r2SCAN gives Sr3GaO (Pm-3m) a density of states within about 0.4 eV of the Fermi energy of 0.649 states/eV per atom. LDA gives Ca5PdAu4 (P4/mmm) a calculated band-gap energy of 0.00 eV.